Calculated properties

* SiO₂ (100) [P4₁2₁2]/P₂O₅ (100) [Pnma]: r²SCAN+rVV10 with HSE06 band edges valence band offset (SiO₂ relative to P₂O₅) -2.41 eV, conduction band offset (SiO₂ relative to P₂O₅) -2.46 eV
* ZrO₂ (100) [Pca2₁]/ZrGeO₄ (001) [I4₁/a]: r²SCAN+rVV10 with HSE06 band edges valence band offset (ZrO₂ relative to ZrGeO₄) 0.28 eV, conduction band offset (ZrO₂ relative to ZrGeO₄) -0.04 eV
* F-43m ZnSe(100) on P-4m2 AlGaAs2(001) [zincblende (100)], fit 4: r²SCAN+rVV10 with dielectric-dependent hybrid r²SCAN band edges (remark: not checked against measurements) valence band offset (ZnSe relative to AlGaAs₂) -0.59 eV, conduction band offset (ZnSe relative to AlGaAs₂) 0.31 eV
* Sb₂Se₃ (100) [Pnma]/BaSrTi₂O₆ (110) [I4mm] [perovskite (100)]: r²SCAN+rVV10 with HSE06 band edges valence band offset (Sb₂Se₃ relative to BaSrTi₂O₆) 1.53 eV, conduction band offset (Sb₂Se₃ relative to BaSrTi₂O₆) -0.43 eV
* BaAgP (0001) [P6₃/mmc]/CaF₂ (111) [Fm3̄m]: r²SCAN+rVV10 with HSE06 band edges valence band offset (BaAgP relative to CaF₂) 8.72 eV, conduction band offset (BaAgP relative to CaF₂) -0.04 eV
* CdSe (100) [F4̄3m]/InAs (100) [F4̄3m], fit 3: r²SCAN+rVV10 valence band offset (CdSe relative to InAs) -0.46 eV
* Pmc21 InGaN2(100) [wurtzite (11-20)] on Fd-3m Si(110): r²SCAN+rVV10 with HSE06 band edges valence band offset (InGaN₂ relative to Si) -1.02 eV, conduction band offset (InGaN₂ relative to Si) -0.54 eV
* SrO₂ (001) [I4/mmm]/Hf₂N₂S (011̄1) [P3̄m1]: r²SCAN+rVV10 with HSE06 band edges valence band offset (SrO₂ relative to Hf₂N₂S) -2.54 eV, conduction band offset (SrO₂ relative to Hf₂N₂S) 0.41 eV
* TeO₂ (100) [P4₁2₁2]/GeSe (100) [Pnma]: r²SCAN+rVV10 with HSE06 band edges valence band offset (TeO₂ relative to GeSe) -1.41 eV, conduction band offset (TeO₂ relative to GeSe) 1.38 eV
* Rb₂TeCl₆ (110) [Fm3̄m]/CuAlS₂ (110) [I4̄2d]: r²SCAN+rVV10 with HSE06 band edges valence band offset (Rb₂TeCl₆ relative to CuAlS₂) -1.82 eV, conduction band offset (Rb₂TeCl₆ relative to CuAlS₂) -1.88 eV
* La₂Si₂O₇ (001) [P2₁/c]/SrSb₂O₆ (112̄0) [P3̄1m]: r²SCAN+rVV10 with HSE06 band edges valence band offset (La₂Si₂O₇ relative to SrSb₂O₆) 0.94 eV, conduction band offset (La₂Si₂O₇ relative to SrSb₂O₆) 3.03 eV
* I4/mmm Rb2CaH4(001) on Fd-3m Si(100): r²SCAN+rVV10 with HSE06 band edges valence band offset (Rb₂CaH₄ relative to Si) -1.57 eV, conduction band offset (Rb₂CaH₄ relative to Si) 1.74 eV
* SrN₂O₆ (100) [Pa3̄]/CaH₂ (100) [Pnma]: r²SCAN+rVV10 with HSE06 band edges valence band offset (SrN₂O₆ relative to CaH₂) -3.64 eV, conduction band offset (SrN₂O₆ relative to CaH₂) -1.99 eV
* CuAlTe₂ (110) [I4̄2d]/InAs (110) [F4̄3m], fit 3: HSE06 hybrid DFT (remark: this method missed its lab check) valence band offset (CuAlTe₂ relative to InAs) 0.05 eV, conduction band offset (CuAlTe₂ relative to InAs) 1.87 eV
* BN (0001) [P6₃/mmc]/Nb₂O₅ (001) [C2/c]: r²SCAN+rVV10 with HSE06 band edges valence band offset (BN relative to Nb₂O₅) 2.49 eV, conduction band offset (BN relative to Nb₂O₅) 3.90 eV
* InGaO₃ (112̄0) [P6₃/mmc]/AlAs (110) [F4̄3m]: r²SCAN+rVV10 with HSE06 band edges valence band offset (InGaO₃ relative to AlAs) -2.78 eV, conduction band offset (InGaO₃ relative to AlAs) -1.47 eV
* PrOBr (001) [P4/nmm]/NdSF (001) [P4/nmm]: r²SCAN+rVV10 with HSE06 band edges (remark: 4f levels left out) valence band offset (PrOBr relative to NdSF) -0.99 eV, conduction band offset (PrOBr relative to NdSF) 2.34 eV
* I41/a BaAu2O4(112) on P42/mnm NiF2(110): r²SCAN+rVV10 with HSE06 band edges valence band offset (BaAu₂O₄ relative to NiF₂) 1.18 eV, conduction band offset (BaAu₂O₄ relative to NiF₂) -1.80 eV
* GaSb (110) [F4̄3m]/InAs (110) [F4̄3m], fit 2: HSE06 hybrid DFT (remark: this method missed its lab check) valence band offset (GaSb relative to InAs) 0.62 eV, conduction band offset (GaSb relative to InAs) 0.98 eV [expt.: the interface of GaSb with InAs: valence band offset 0.51 eV (in size); the interface of InAs with GaSb: conduction band offset 0.88 eV (GaSb's edge is the higher, 300 K)]
* HfO₂ (111) [Fm3̄m]/RbErS₂ (0001) [R3̄m]: r²SCAN+rVV10 with HSE06 band edges (remark: 4f levels left out) valence band offset (HfO₂ relative to RbErS₂) -4.82 eV, conduction band offset (HfO₂ relative to RbErS₂) -2.55 eV
* Fm-3m SrS(100) on Fm-3m HfO2(111): r²SCAN+rVV10 with HSE06 band edges valence band offset (SrS relative to HfO₂) 1.65 eV, conduction band offset (SrS relative to HfO₂) -0.37 eV
* NaO (0001) [P6̄2m]/InS (101) [Pnnm]: r²SCAN+rVV10 with HSE06 band edges valence band offset (NaO relative to InS) -0.39 eV, conduction band offset (NaO relative to InS) 1.70 eV
* P42/nmc ZrO2(001) on Pa-3 SrN2O6(100): r²SCAN+rVV10 with HSE06 band edges valence band offset (ZrO₂ relative to SrN₂O₆) 0.28 eV, conduction band offset (ZrO₂ relative to SrN₂O₆) 0.19 eV
* BeSe (110) [F4̄3m]/B (011̄2) [R3̄m]: r²SCAN+rVV10 with HSE06 band edges valence band offset (BeSe relative to B) -1.40 eV, conduction band offset (BeSe relative to B) -0.12 eV
* C2/c BiVO4(010) on Fd-3m C(100): r²SCAN+rVV10 with HSE06 band edges valence band offset (BiVO₄ relative to C) -1.96 eV, conduction band offset (BiVO₄ relative to C) -4.13 eV
* InSb (100) [F4̄3m]/NaTlO₂ (101̄4) [R3̄m]: r²SCAN+rVV10 with HSE06 band edges valence band offset (InSb relative to NaTlO₂) 2.08 eV, conduction band offset (InSb relative to NaTlO₂) 0.34 eV
* CdSiAs₂ (110) [I4̄2d]/AgInS₂ (110) [I4̄2d]: HSE06 hybrid DFT (remark: not checked against measurements) valence band offset (CdSiAs₂ relative to AgInS₂) 0.72 eV, conduction band offset (CdSiAs₂ relative to AgInS₂) 0.73 eV
* BaTe (100) [Fm3̄m]/AgTaF₆ (001) [P4₂/mcm]: r²SCAN+rVV10 with HSE06 band edges valence band offset (BaTe relative to AgTaF₆) 3.57 eV, conduction band offset (BaTe relative to AgTaF₆) 0.41 eV
* CdSiAs₂ (101) [I4̄2d]/CuInSe₂ (101) [I4̄2d]: r²SCAN+rVV10 with HSE06 band edges (remark: this method missed its lab check) valence band offset (CdSiAs₂ relative to CuInSe₂) 0.41 eV, conduction band offset (CdSiAs₂ relative to CuInSe₂) 1.12 eV
* Na₂Se (110) [Fm3̄m]/Ba₃As₁₄ (001) [P2₁/c]: r²SCAN+rVV10 with HSE06 band edges valence band offset (Na₂Se relative to Ba₃As₁₄) -0.07 eV, conduction band offset (Na₂Se relative to Ba₃As₁₄) 1.12 eV
* Sr₂Ge (010) [Pnma]/CdTe (111)B [F4̄3m]: r²SCAN+rVV10 with HSE06 band edges valence band offset (Sr₂Ge relative to CdTe) 0.35 eV, conduction band offset (Sr₂Ge relative to CdTe) -0.16 eV
* In₂O₃ (100) [Ia3̄]/GeO₂ (101̄1) [P3₁21]: r²SCAN+rVV10 with HSE06 band edges valence band offset (In₂O₃ relative to GeO₂) 2.22 eV, conduction band offset (In₂O₃ relative to GeO₂) -0.61 eV